Computed values

At the transition-state theory on HSE06-D3(BJ)//r2SCAN+rVV10 level, MoCl5 adsorbed on a full inhibitor layer of butyltrihydroxysilane (bound by Si(nBu)(OH)3 + H* → SiC4H11O2* + H2O; 2.8 per nm²), less one molecule per cell, on a-SiO2 (4.1 OH/nm²) (10 Pa gas pressure, 1.45 nm² cell) (remark: not checked against measurements; one patch of a glass that a learned potential made; the slab has a lower form; with estimated vibrations) shows a log10 of the equilibrium fractional coverage by the intact molecule, ignoring reactions (400 °C) of -4.0. At the transition-state theory on ωB97M-V//r2SCAN+rVV10 level, Ge2H6 adsorbed on non-crystalline Si3N4 with 4.3 surface NH2 and 4.3 surface NH per square nanometer (10 Pa gas pressure, 1.16 nm² cell) (remark: not checked against measurements; one patch of a glass that a learned potential made; the slab has a lower form) shows a log10 of the equilibrium fractional coverage by the intact molecule, ignoring reactions (250 °C) of -7.3.